When RuO4 adsorbed on dried a-SiO₂ substrate with strained Si exposed at the surface and free OH at 1.4 groups/nm² (in-plane cell area 1.45 nm²) is calculated with r2SCAN+rVV10 (remark: one patch of a glass that a learned potential made; the slab has a lower form), the minimum O(molecule)–Si(surface) distance is 1.75 Å, the minimum Ru(molecule)–O(surface) distance is 2.29 Å, the Δd_max(Ru–O)/d_0 upon adsorption is 7 % and the adsorbate net charge from Bader analysis is -0.19 e.
We ran r2SCAN+rVV10 on RuO4 adsorbed on amorphous Si₃N₄ with 4.3×10¹⁴ cm⁻² NH₂ and 4.3×10¹⁴ cm⁻² NH (in-plane cell area 1.16 nm²) (remark: an electron probably moves on adsorption; its electronic state is in doubt; one patch of a glass that a learned potential made; the slab has a lower form) and found that its minimum O(molecule)–Si(surface) distance is 1.71 Å, its minimum Ru(molecule)–N(surface) distance is 2.25 Å, its Δd_max(Ru–O)/d_0 upon adsorption is 12 % and its adsorbate net charge from Bader analysis is -1.37 e.